DFT results

At the ωB97M-V/C-PCM//B3LYP-D4 level, the reaction Ga(OH)$_2$(H$_2$O)-OGa(OH)$_2$(H$_2$O) + HO$_2$⁻ (aq, Ga-O cleavage, anion O-O bond kept, Ga$_2$O$_3$ cluster model) (3 extra explicit H2O, [etchant] = 1 M, incoming ligand coordinates to the metal first) (remark: this method missed its lab check; includes the metal's uptake of water; the metal may hold too few waters; forms with a further bridge, which can be much lower, were left out) shows a ΔG of the reactant complex vs. separated reactants (25 °C) of -73.7 kJ mol⁻¹, a free energy of the Ga–O bond-forming transition state TS1 relative to the isolated reactants at 25 °C of -32.3 kJ mol⁻¹, a Gibbs free energy of the first intermediate (bond intact, new non-water ligand on the metal) relative to the separated reactants at 25 °C of -39.1 kJ mol⁻¹, a ΔG(separated reactants → TS2) at 25 °C (H transfer) of -39.8 kJ mol⁻¹, a free energy of intermediate 2, with the bond unbroken and a new non-aqua ligand on the metal centre, relative to the isolated reactants at 25 °C of -48.2 kJ mol⁻¹ and a ΔG‡ of TS3 (step with 2 H transfers) with respect to the separated reactants at 25 °C of -35.5 kJ mol⁻¹.
According to ωB97M-V/C-PCM//B3LYP-D4, the aqueous cleavage of the Si-Si bond of Si(OSiH3)2(SiH3)-SiH3 (a cluster model of silicon under its native oxide) by F⁻ (3 additional explicit water molecules, 1 M etchant, associative mechanism) (remark: this method missed its lab check) has a ΔG of the reactant complex vs. separated reactants (25 °C) of 25.3 kJ mol⁻¹, a ΔG for forming the first intermediate, an adduct, from the separate reactants at 25 °C of 23.4 kJ mol⁻¹, a Gibbs free energy of TS2 (Si–Si bond cleavage) relative to the separated reactants at 25 °C of 45.1 kJ mol⁻¹, a Gibbs energy of the 2nd intermediate with respect to the infinitely separated reactants at 25 °C (bond ruptured, new group attached to the centre) of 39.1 kJ mol⁻¹, a free energy of the H-transfer transition state TS3 relative to the isolated reactants at 25 °C of 58.4 kJ mol⁻¹ and a relative Gibbs energy of the post-reaction complex (25 °C, separated reactants as zero) of -97.1 kJ mol⁻¹.
At the ωB97M-V/SMD//B3LYP-D4 level, the aqueous cleavage of the Si-H bond of Si(SiH3)3-H (a cluster model of silicon) by water (helped by HF) (3 further explicit waters, etchant at 1 mol/L, associative path) (remark: this method missed its lab check) shows a ΔG of the reactant complex vs. separated reactants (25 °C) of 30.7 kJ mol⁻¹, a ΔG$_{TS1}$ vs. isolated reactants (Si–O bond making plus 2 H transfers, T = 25 °C) of 140.7 kJ mol⁻¹, a ΔG of the adduct intermediate with respect to the separate reactants at 25 °C of 132.4 kJ mol⁻¹ and a relative Gibbs energy of the post-reaction complex (25 °C, separated reactants as zero) of -9.6 kJ mol⁻¹.
According to r2SCAN-D4/SMD//B3LYP-D4, aqueous Si-O scission with HF$_2$⁻ as the etching species (Si(OH)$_3$-OSiF$_3$ cluster for SiO$_2$) (3 additional explicit water molecules, 1 M etchant, associative mechanism) (remark: this method missed its lab check) has a ΔG of the reactant complex vs. separated reactants (25 °C) of -6.3 kJ mol⁻¹, a free energy of the Si–F bond-forming transition state TS1 relative to the isolated reactants at 25 °C of 20.3 kJ mol⁻¹, a ΔG of the adduct intermediate with respect to the separate reactants at 25 °C of 0.6 kJ mol⁻¹, a ΔG(TS2, Si–O cleavage + H transfer) vs. separated reactants at 25 °C of 19.8 kJ mol⁻¹ and a relative Gibbs energy of the post-reaction complex (25 °C, separated reactants as zero) of -12.1 kJ mol⁻¹.
According to ωB97M-V/SMD//B3LYP-D4, the aqueous cleavage of the Si-N bond of Si(OSi(OH)3)(OH)2-NHSiH3 (a cluster model of nitride with silica on it) by F⁻ (3 additional explicit water molecules, 1 M etchant, associative mechanism) (remark: this method missed its lab check) has a ΔG of the reactant complex vs. separated reactants (25 °C) of 1.4 kJ mol⁻¹, a free energy of the Si–F bond-forming transition state TS1 relative to the isolated reactants at 25 °C of 27.7 kJ mol⁻¹, a ΔG for forming the first intermediate, an adduct, from the separate reactants at 25 °C of 14.6 kJ mol⁻¹, a free energy of the second transition state (2 hydrogen transfers) with respect to the isolated reactants at 25 °C of 55.4 kJ mol⁻¹, a ΔG(IM2) relative to isolated reactants (adduct, T = 25 °C) of 24.3 kJ mol⁻¹ and a ΔG(separated reactants → Si-N cleavage TS3) at 25 °C of 31.7 kJ mol⁻¹.
At the PBE0-D3(BJ)/SMD//B3LYP-D4 level, the aqueous oxidation of the Si-Si bond of Si(SiH3)F2-SiH3 (a cluster model of silicon) by H2O2 with F⁻ (nonconcerted oxidation, 3 additional explicit H₂O, 1 M preformed etchant complex) (remark: this method missed its lab check) shows a ΔG of the reactant complex vs. separated reactants (25 °C) of 21.4 kJ mol⁻¹, a ΔG$_{TS1}$ vs. isolated reactants (Si–O bond making plus 2 H transfers, T = 25 °C) of 17.0 kJ mol⁻¹, a ΔG of the adduct intermediate with respect to the separate reactants at 25 °C of 7.4 kJ mol⁻¹, a TS2 free energy at 25 °C referenced to infinitely separated reactants (Si-O bond making, Si-Si and O-O bond breaking, 3 H transfers) of 25.5 kJ mol⁻¹ and a relative Gibbs energy of the post-reaction complex (25 °C, separated reactants as zero) of -531.8 kJ mol⁻¹.
At the ωB97M-V/C-PCM//B3LYP-D4 level, the aqueous cleavage of the Si-N bond of Si(NH2)3-NHSiH3 (a cluster model of silicon nitride) by H3PO4 with H3O⁺ (3 further explicit waters, etchant at 1 mol/L, its parts already together, associative path) (remark: this method missed its lab check) shows a ΔG of the reactant complex vs. separated reactants (25 °C) of -42.4 kJ mol⁻¹, a free energy of the Si–O bond-forming transition state TS1 relative to the isolated reactants at 25 °C of -35.1 kJ mol⁻¹, a ΔG for forming the first intermediate, an adduct, from the separate reactants at 25 °C of -110.6 kJ mol⁻¹, a ΔG(separated reactants → TS2) at 25 °C (H transfer) of -79.5 kJ mol⁻¹, a ΔG(IM2) relative to isolated reactants (adduct, T = 25 °C) of -97.4 kJ mol⁻¹ and a Gibbs free energy of TS3 (Si-O bond formation) relative to the separated reactants at 25 °C of -78.0 kJ mol⁻¹.
According to PBE0-D3(BJ)/SMD//B3LYP-D4, the aqueous cleavage of the Si-N bond of Si(NH2)2F-NH2 (a cluster model of silicon nitride) by water (helped by H3PO4) (3 further explicit waters, etchant at 1 mol/L, associative path) (remark: this method missed its lab check) has a ΔG of the reactant complex vs. separated reactants (25 °C) of -1.7 kJ mol⁻¹, a free energy of the Si–O bond-forming transition state TS1 relative to the isolated reactants at 25 °C of 13.0 kJ mol⁻¹, a ΔG for forming the first intermediate, an adduct, from the separate reactants at 25 °C of -12.1 kJ mol⁻¹, a ΔG(IM2) relative to isolated reactants (adduct, T = 25 °C) of -4.6 kJ mol⁻¹, a free energy of the second transition state (2 hydrogen transfers) with respect to the isolated reactants at 25 °C of -11.2 kJ mol⁻¹ and a Gibbs free energy of the third intermediate (adduct) relative to the separated reactants at 25 °C of -74.7 kJ mol⁻¹.
According to ωB97M-V/SMD//B3LYP-D4, the aqueous cleavage of the B-O bond of B(OH)2-OSi(OH)3 (a cluster model of borosilicate glass) by acetic acid (3 further explicit waters, etchant at 1 mol/L, associative path) (remark: this method missed its lab check) has a ΔG of the reactant complex vs. separated reactants (25 °C) of 14.9 kJ mol⁻¹, a G(TS1) − G(separated reactants) for B–O bond formation with H transfer at 25 °C of 48.0 kJ mol⁻¹, a ΔG for forming the first intermediate, an adduct, from the separate reactants at 25 °C of 47.6 kJ mol⁻¹, a ΔG(IM2) relative to isolated reactants (adduct, T = 25 °C) of 54.7 kJ mol⁻¹, a ΔG(separated reactants → B-O cleavage TS3) at 25 °C of 61.1 kJ mol⁻¹ and a relative Gibbs energy of the post-reaction complex (25 °C, separated reactants as zero) of 44.9 kJ mol⁻¹.
According to ωB97M-V/C-PCM//B3LYP-D4, the aqueous cleavage of the Si-O bond of Si(OCH2CH3)3-OCH2CH3 by acid hydrolysis with H3O⁺ (3 further explicit waters, etchant at 1 mol/L, associative path) (remark: this method missed its lab check; probably too high, as the hydronium must stay beside the bond) has a ΔG of the reactant complex vs. separated reactants (25 °C) of 22.8 kJ mol⁻¹, a G(TS1) − G(separated reactants) for Si–O bond formation with H transfer at 25 °C of 74.7 kJ mol⁻¹, a ΔG of the adduct intermediate with respect to the separate reactants at 25 °C of 61.7 kJ mol⁻¹, a ΔG(TS2, Si–O cleavage + H transfer) vs. separated reactants at 25 °C of 74.7 kJ mol⁻¹ and a relative Gibbs energy of the post-reaction complex (25 °C, separated reactants as zero) of 27.4 kJ mol⁻¹.
According to PBE0-D3(BJ)/SMD//B3LYP-D4, HBr attack on a GaCl$_2$(H$_2$O)-SbH$_2$ cluster representing GaSb with Ga–Sb bond rupture in aqueous medium (extra explicit H2O: 3, etchant: 1 mol/L, preassociated, pathway: metal binds incoming ligand first) (remark: this method missed its lab check; a structure keeps a stray imaginary mode; includes the metal's uptake of water; the metal may hold too few waters) has a ΔG of the reactant complex vs. separated reactants (25 °C) of 5.0 kJ mol⁻¹.
At the ωB97M-V/SMD//B3LYP-D4 level, HF attack on an AlF$_2$(H$_2$O)-OAl(OH)$_2$(H$_2$O) cluster representing Al$_2$O$_3$ with Al–O bond rupture in aqueous medium (3 extra explicit H2O, [etchant] = 1 M, incoming ligand coordinates to the metal first) (remark: this method missed its lab check; includes the metal's uptake of water; the metal may hold too few waters; forms with a further bridge, which can be much lower, were left out) shows a ΔG of the reactant complex vs. separated reactants (25 °C) of -17.5 kJ mol⁻¹, a G(TS1) − G(separated reactants) for Al–F bond formation with H transfer at 25 °C of -3.6 kJ mol⁻¹, a ΔG of the intermediate vs. separated reactants (bond intact, new ligand other than H2O on the metal, 25 °C) of -38.6 kJ mol⁻¹, a G$_{rel}$(TS2) at 25 °C (Al–O bond rupture, isolated reactants = 0) of -12.0 kJ mol⁻¹ and a relative Gibbs energy of the post-reaction complex (25 °C, separated reactants as zero) of -34.0 kJ mol⁻¹.
According to r2SCAN-D4/SMD//B3LYP-D4, the wet-etch step in which HF and H$_3$O⁺ in water jointly break the Y-O bond of the Y$_2$O$_3$ cluster model YCl$_2$(H$_2$O)-OY(OH)$_2$(H$_2$O) (extra explicit H2O: 3, etchant: 1 mol/L, preassociated, pathway: metal binds incoming ligand first) (remark: this method missed its lab check; includes the metal's uptake of water; the metal may hold too few waters; forms with a further bridge, which can be much lower, were left out) has a ΔG of the reactant complex vs. separated reactants (25 °C) of -183.8 kJ mol⁻¹, a free energy of the Y–F bond-forming transition state TS1 relative to the isolated reactants at 25 °C of -166.4 kJ mol⁻¹, a ΔG of the intermediate vs. separated reactants (bond intact, new ligand other than H2O on the metal, 25 °C) of -208.5 kJ mol⁻¹, a G$_{rel}$(TS2) at 25 °C (Y–O bond rupture, isolated reactants = 0) of -157.9 kJ mol⁻¹ and a relative Gibbs energy of the post-reaction complex (25 °C, separated reactants as zero) of -169.6 kJ mol⁻¹.
At the PBE0-D3(BJ)/SMD//B3LYP-D4 level, the aqueous oxidation of the Si-Si bond of Si(SiH3)(PH2)(OH)-SiH3 (a cluster model of silicon with phosphorus) by H2O2 (3 further explicit waters, etchant at 1 mol/L, multistep oxidation) (remark: this method missed its lab check) shows a ΔG of the reactant complex vs. separated reactants (25 °C) of 20.6 kJ mol⁻¹, a ΔG$_{TS1}$ vs. isolated reactants (Si–O bond making plus 2 H transfers, T = 25 °C) of 110.5 kJ mol⁻¹, a ΔG of the adduct intermediate with respect to the separate reactants at 25 °C of 76.8 kJ mol⁻¹, a TS2 free energy at 25 °C referenced to infinitely separated reactants (Si-O bond making, Si-Si and O-O bond breaking, 2 H transfers) of 84.3 kJ mol⁻¹ and a relative Gibbs energy of the post-reaction complex (25 °C, separated reactants as zero) of -487.1 kJ mol⁻¹.
At the DLPNO-CCSD(T)/CBS//B3LYP-D4 plus ωB97M-V/SMD solvation level, the aqueous cleavage of the Si-B bond of Si(OH)3-BH3⁻ (a cluster model of boron-doped silicon) by HF2⁻ (direct reaction in 1 M etchant without forming an adduct, 3 extra explicit solvent waters) (remark: this method missed its lab check; continuum solvation is poor at so high a charge) shows a ΔG of the reactant complex vs. separated reactants (25 °C) of 24.3 kJ mol⁻¹, a Gibbs free energy of the first transition state (H transfer) relative to the separated reactants at 25 °C of 110.9 kJ mol⁻¹, a Gibbs energy of the uncleaved intermediate referenced to infinitely separated reactants at 25 °C of 43.4 kJ mol⁻¹, a Gibbs energy of the second transition state relative to the separated reactants (Si-F forms and Si-B breaks, 25 °C) of 78.0 kJ/mol and a relative Gibbs energy of the post-reaction complex (25 °C, separated reactants as zero) of -97.5 kJ mol⁻¹.
At the LC-ωPBE-D3(BJ)/SMD//B3LYP-D4 level, the wet-etch step in which aqueous HF$_2$⁻ cleaves SiCl$_3$-Cl at the Si-Cl bond (3 additional explicit water molecules, 1 M etchant, associative mechanism) (remark: this method missed its lab check) shows a ΔG of the reactant complex vs. separated reactants (25 °C) of 36.2 kJ mol⁻¹, a free energy of the Si–F bond-forming transition state TS1 relative to the isolated reactants at 25 °C of 50.6 kJ mol⁻¹, a ΔG of the adduct intermediate with respect to the separate reactants at 25 °C of -14.7 kJ mol⁻¹, a G$_{rel}$(TS2) at 25 °C (Si–Cl bond rupture, isolated reactants = 0) of -0.4 kJ mol⁻¹ and a relative Gibbs energy of the post-reaction complex (25 °C, separated reactants as zero) of -68.4 kJ mol⁻¹.
At the PBE0-D3(BJ)/SMD//B3LYP-D4 level, the cleavage of the Ge-H bond in Ge(GeH$_3$)$_2$(OH)-H (Ge cluster model) by aqueous OH⁻ (3 additional explicit water molecules, 1 M etchant, associative mechanism) (remark: this method missed its lab check) shows a ΔG of the reactant complex vs. separated reactants (25 °C) of 10.3 kJ mol⁻¹, a G(TS1) − G(separated reactants) for Ge–O bond formation with H transfer at 25 °C of 39.6 kJ mol⁻¹, a ΔG for forming the first intermediate, an adduct, from the separate reactants at 25 °C of 32.8 kJ mol⁻¹, a Gibbs energy of the 2nd intermediate with respect to the infinitely separated reactants at 25 °C (bond ruptured, new group attached to the centre) of 88.7 kJ mol⁻¹, a free energy of the H-transfer transition state TS3 relative to the isolated reactants at 25 °C of 87.0 kJ mol⁻¹ and a relative Gibbs energy of the post-reaction complex (25 °C, separated reactants as zero) of -3.1 kJ mol⁻¹.
At the r2SCAN-D4/SMD//B3LYP-D4 level, Si-O bond breaking by H2O in the water-solvated SiF$_3$-OSi(OSiH$_3$)$_3$ cluster model of SiO$_2$ (pure water, 3 explicit water molecules added, via the associative pathway) (remark: this method missed its lab check) shows a ΔG of the reactant complex vs. separated reactants (25 °C) of 9.0 kJ mol⁻¹, a free energy of the Si–O bond-forming transition state TS1 relative to the isolated reactants at 25 °C of 21.3 kJ mol⁻¹, a ΔG for forming the first intermediate, an adduct, from the separate reactants at 25 °C of -3.2 kJ mol⁻¹, a ΔG(separated reactants → TS2) at 25 °C (H transfer) of 0.4 kJ mol⁻¹, a ΔG(IM2) relative to isolated reactants (adduct, T = 25 °C) of -10.9 kJ mol⁻¹ and a free energy of the H-transfer transition state TS3 relative to the isolated reactants at 25 °C of 10.0 kJ mol⁻¹.
According to ωB97M-V/C-PCM//B3LYP-D4, the Si–H bond-breaking reaction of SiH$_2$(GeH$_3$)–H, a cluster model for SiGe, with OH⁻(aq) (3 additional explicit water molecules, 1 M etchant, associative mechanism) (remark: this method missed its lab check) has a ΔG of the reactant complex vs. separated reactants (25 °C) of 39.7 kJ mol⁻¹, a free energy of the Si–O bond-forming transition state TS1 relative to the isolated reactants at 25 °C of 46.1 kJ mol⁻¹, a ΔG for forming the first intermediate, an adduct, from the separate reactants at 25 °C of 10.4 kJ mol⁻¹, a G$_{rel}$(TS2) at 25 °C (Si–H bond rupture, isolated reactants = 0) of 65.2 kJ mol⁻¹, a Gibbs energy of the 2nd intermediate with respect to the infinitely separated reactants at 25 °C (bond ruptured, new group attached to the centre) of 52.0 kJ mol⁻¹ and a relative Gibbs energy of the post-reaction complex (25 °C, separated reactants as zero) of -64.1 kJ mol⁻¹.
At the PBE0-D3(BJ)/SMD//B3LYP-D4 level, the aqueous cleavage of the In-O bond of In(OH)2(H2O)-OSn(OH)3 (a cluster model of an oxide of In, Ga, Zn or Sn, such as IGZO or ITO) by OH⁻ (3 further explicit waters, etchant at 1 mol/L, hydrolysis) (remark: this method missed its lab check; includes the metal's uptake of water; the metal may hold too few waters; forms with a further bridge, which can be much lower, were left out) shows a ΔG of the reactant complex vs. separated reactants (25 °C) of -106.1 kJ mol⁻¹, a ΔG$_{TS}$ relative to the free reactants for In–O bond scission at 25 °C of -70.1 kJ mol⁻¹ and a relative Gibbs energy of the post-reaction complex (25 °C, separated reactants as zero) of -81.7 kJ mol⁻¹.
According to PBE0-D3(BJ)/SMD//B3LYP-D4, the reaction of F⁻ with the GeH(GeH$_3$)$_2$–H cluster model of Ge that breaks the Ge–H bond in water (no further explicit waters, etchant at 1 mol/L, direct path with no adduct) (remark: this method missed its lab check; with so few waters the separated reactants lie too high, so the etchant seems too reactive) has a ΔG of the reactant complex vs. separated reactants (25 °C) of 16.5 kJ mol⁻¹ and a relative Gibbs energy of the post-reaction complex (25 °C, separated reactants as zero) of 120.6 kJ mol⁻¹.
At the r2SCAN-D4/SMD//B3LYP-D4 level, the reaction of HF$_2$⁻ with the cyclic Si(OH)$_2$O(SiH$_2$O)$_2$ cluster in water (strained SiO$_2$ model, breaking the Si–O bond of Si(OH)$_2$-O) (3 additional explicit water molecules, 1 M etchant, associative mechanism) (remark: this method missed its lab check) shows a ΔG of the reactant complex vs. separated reactants (25 °C) of 5.2 kJ mol⁻¹, a free energy of the Si–F bond-forming transition state TS1 relative to the isolated reactants at 25 °C of 35.0 kJ mol⁻¹, a ΔG of the adduct intermediate with respect to the separate reactants at 25 °C of 21.6 kJ mol⁻¹, a ΔG(TS2, Si–O cleavage + H transfer) vs. separated reactants at 25 °C of 25.7 kJ mol⁻¹ and a relative Gibbs energy of the post-reaction complex (25 °C, separated reactants as zero) of -19.2 kJ mol⁻¹.
At the ωB97M-V/C-PCM//B3LYP-D4 level, the aqueous reaction of HBr with Ti(OH)$_3$-NHTi(OH)$_3$ (a model cluster for the oxidised surface of titanium nitride) that breaks the Ti–N bond (extra explicit H2O: 3, etchant: 1 mol/L, preassociated, pathway: metal binds incoming ligand first) (remark: this method missed its lab check; includes the metal's uptake of water; the metal may hold too few waters; forms with a further bridge, which can be much lower, were left out) shows a ΔG of the reactant complex vs. separated reactants (25 °C) of -61.8 kJ mol⁻¹, a ΔG of the intermediate vs. separated reactants (bond intact, new ligand other than H2O on the metal, 25 °C) of -51.0 kJ mol⁻¹, a G$_{rel}$(TS2) at 25 °C (Ti–N bond rupture, isolated reactants = 0) of -26.9 kJ mol⁻¹ and a relative Gibbs energy of the post-reaction complex (25 °C, separated reactants as zero) of -81.4 kJ mol⁻¹.
At the ωB97M-V/C-PCM//B3LYP-D4 level, the aqueous cleavage of the Si-Cl bond of Si(OSiH3)(OH)2-Cl (a cluster model of SiO2 with leftover Cl) by water (helped by HF) (3 additional explicit water molecules, 1 M etchant, associative mechanism) (remark: this method missed its lab check) shows a ΔG of the reactant complex vs. separated reactants (25 °C) of 21.5 kJ mol⁻¹, a G(TS1) − G(separated reactants) for Si–O bond formation with H transfer at 25 °C of 51.5 kJ mol⁻¹, a ΔG of the adduct intermediate with respect to the separate reactants at 25 °C of 30.7 kJ mol⁻¹, a ΔG(TS2, Si–Cl cleavage + H transfer) vs. separated reactants at 25 °C of 31.6 kJ mol⁻¹ and a relative Gibbs energy of the post-reaction complex (25 °C, separated reactants as zero) of -6.9 kJ mol⁻¹.
At the ωB97M-V/SMD//B3LYP-D4 level, the aqueous cleavage of the Y-O bond of Y(OH)2(H2O)-OSi(OH)3 (a cluster model of a silicate of Y) by H2O2 (keeping its O-O bond) (3 further explicit waters, etchant at 1 mol/L, a path on which the metal first binds the new group) (remark: this method missed its lab check; includes the metal's uptake of water; the metal may hold too few waters; forms with a further bridge, which can be much lower, were left out) shows a ΔG of the reactant complex vs. separated reactants (25 °C) of -50.9 kJ mol⁻¹, a free energy of the Y–O bond-forming transition state TS1 relative to the isolated reactants at 25 °C of -29.8 kJ mol⁻¹, a Gibbs free energy of the first intermediate (bond intact, new non-water ligand on the metal) relative to the separated reactants at 25 °C of -44.9 kJ mol⁻¹, a free energy of the second transition state (2 hydrogen transfers) with respect to the isolated reactants at 25 °C of -28.5 kJ mol⁻¹, a free energy of intermediate 2, with the bond unbroken and a new non-aqua ligand on the metal centre, relative to the isolated reactants at 25 °C of -61.4 kJ mol⁻¹ and a ΔG‡ of TS3 (step with 2 H transfers) with respect to the separated reactants at 25 °C of -34.3 kJ mol⁻¹.
According to ωB97M-V/SMD//B3LYP-D4, the aqueous cleavage of the Si-N bond of Si(NH2)3-NHSiH3 (a cluster model of silicon nitride) by HF (3 further explicit waters, etchant at 1 mol/L, associative path) (remark: this method missed its lab check) has a ΔG of the reactant complex vs. separated reactants (25 °C) of 2.8 kJ mol⁻¹, a free energy of the Si–F bond-forming transition state TS1 relative to the isolated reactants at 25 °C of 6.7 kJ mol⁻¹, a ΔG for forming the first intermediate, an adduct, from the separate reactants at 25 °C of -49.3 kJ mol⁻¹, a ΔG(IM2) relative to isolated reactants (adduct, T = 25 °C) of 9.0 kJ mol⁻¹, a free energy of the H-transfer transition state TS3 relative to the isolated reactants at 25 °C of 12.2 kJ mol⁻¹ and a Gibbs free energy of the third intermediate (adduct) relative to the separated reactants at 25 °C of -7.4 kJ mol⁻¹.
According to r2SCAN-D4/SMD//B3LYP-D4, the reaction of H$_3$O⁺(aq) with the SiO$_2$ model cluster Si(OSiH$_3$)$_3$-OH that hydrolyzes the Si–O bond (3 additional explicit water molecules, 1 M etchant, associative mechanism) (remark: this method missed its lab check; probably too high, as the hydronium must stay beside the bond) has a ΔG of the reactant complex vs. separated reactants (25 °C) of 31.8 kJ mol⁻¹, a ΔG of the adduct intermediate with respect to the separate reactants at 25 °C of 74.2 kJ mol⁻¹, a G$_{rel}$(TS2) at 25 °C (Si–O bond rupture, isolated reactants = 0) of 79.7 kJ mol⁻¹ and a relative Gibbs energy of the post-reaction complex (25 °C, separated reactants as zero) of 33.7 kJ mol⁻¹.
At the ωB97M-V/SMD//B3LYP-D4 level, the Ge–H bond-breaking reaction of Ge(SiH$_3$)$_2$F–H, a cluster model for SiGe, with HF$_2$⁻(aq) (direct reaction in 1 M etchant without forming an adduct, 3 extra explicit solvent waters) (remark: this method missed its lab check) shows a ΔG of the reactant complex vs. separated reactants (25 °C) of 12.2 kJ mol⁻¹, a Gibbs energy of the transition state relative to the separated reactants (2 Ge-F bonds form, Ge-H breaks and H transfer, 25 °C) of 115.2 kJ/mol and a relative Gibbs energy of the post-reaction complex (25 °C, separated reactants as zero) of -12.9 kJ mol⁻¹.
At the r2SCAN-D4/SMD//B3LYP-D4 level, the aqueous oxidation of the Si-P bond of SiH2(OH)-PH2 (a cluster model of phosphorus-doped silicon) by HO2⁻ (3 further explicit waters, etchant at 1 mol/L, multistep oxidation) (remark: this method missed its lab check) shows a ΔG of the reactant complex vs. separated reactants (25 °C) of -19.5 kJ mol⁻¹, a free energy of the Si–O bond-forming transition state TS1 relative to the isolated reactants at 25 °C of 17.3 kJ mol⁻¹, a ΔG of the adduct intermediate with respect to the separate reactants at 25 °C of -7.0 kJ mol⁻¹, a ΔG‡ of TS2 measured from the separated reactants at 25 °C (P–O formation with Si–P and O–O scission and H transfer) of -14.2 kJ mol⁻¹ and a relative Gibbs energy of the post-reaction complex (25 °C, separated reactants as zero) of -410.5 kJ mol⁻¹.
At the ωB97M-V/SMD//B3LYP-D4 level, the wet-etch step in which HF and H$_3$O⁺ in water jointly break the Y-O bond of the Y$_2$O$_3$ cluster model Y(OH)$_2$(H$_2$O)-OY(OH)$_2$(H$_2$O) (extra explicit H2O: 3, etchant: 1 mol/L, preassociated, pathway: metal binds incoming ligand first) (remark: this method missed its lab check; includes the metal's uptake of water; the metal may hold too few waters; forms with a further bridge, which can be much lower, were left out) shows a ΔG of the reactant complex vs. separated reactants (25 °C) of -185.3 kJ mol⁻¹, a free energy of the Y–F bond-forming transition state TS1 relative to the isolated reactants at 25 °C of -166.5 kJ mol⁻¹, a Gibbs free energy of the first intermediate (bond intact, new non-water ligand on the metal) relative to the separated reactants at 25 °C of -195.0 kJ mol⁻¹, a free energy of the second transition state (2 hydrogen transfers) with respect to the isolated reactants at 25 °C of -164.6 kJ mol⁻¹, a free energy of intermediate 2, with the bond unbroken and a new non-aqua ligand on the metal centre, relative to the isolated reactants at 25 °C of -168.0 kJ mol⁻¹ and a relative Gibbs energy of the post-reaction complex (25 °C, separated reactants as zero) of -156.0 kJ mol⁻¹.
At the ωB97M-V/C-PCM//B3LYP-D4 level, the reaction of Hf(OH)$_3$-NH$_2$ (a model cluster for the oxidized hafnium nitride surface) with H$_2$O$_2$ in water that breaks the Hf–N bond without O–O cleavage (3 extra explicit H2O, [etchant] = 1 M, incoming ligand coordinates to the metal first) (remark: this method missed its lab check; includes the metal's uptake of water; the metal may hold too few waters) shows a ΔG of the reactant complex vs. separated reactants (25 °C) of -173.5 kJ mol⁻¹, a free energy of the Hf–O bond-forming transition state TS1 relative to the isolated reactants at 25 °C of -124.3 kJ mol⁻¹, a Gibbs free energy of the first intermediate (bond intact, new non-water ligand on the metal) relative to the separated reactants at 25 °C of -155.6 kJ mol⁻¹, a free energy of the second transition state (2 hydrogen transfers) with respect to the isolated reactants at 25 °C of -129.8 kJ mol⁻¹, a free energy of intermediate 2, with the bond unbroken and a new non-aqua ligand on the metal centre, relative to the isolated reactants at 25 °C of -175.0 kJ mol⁻¹ and a ΔG of TS3 vs. separated reactants (Hf-O bond forming, 2 H transfers, 25 °C) of -152.9 kJ mol⁻¹.
At the PBE0-D3(BJ)/SMD//B3LYP-D4 level, the aqueous cleavage of the Si-Ge bond of Si(OSiH3)(GeH3)2-GeH3 (a cluster model of SiGe under its native oxide) by water (direct reaction in pure water with 3 more waters included explicitly, no intermediate adduct) (remark: this method missed its lab check) shows a ΔG of the reactant complex vs. separated reactants (25 °C) of 24.2 kJ mol⁻¹, a free energy of TS1 with respect to the isolated reactants at 25 °C (Si–O bond forming, Si–Ge bond breaking, hydrogen transfer) of 84.4 kJ mol⁻¹, a Gibbs free energy of the intermediate (bond cleaved, new group on the central atom) relative to the separated reactants at 25 °C of 68.4 kJ mol⁻¹, a free energy of the second transition state (2 hydrogen transfers) with respect to the isolated reactants at 25 °C of 68.8 kJ mol⁻¹ and a relative Gibbs energy of the post-reaction complex (25 °C, separated reactants as zero) of -45.0 kJ mol⁻¹.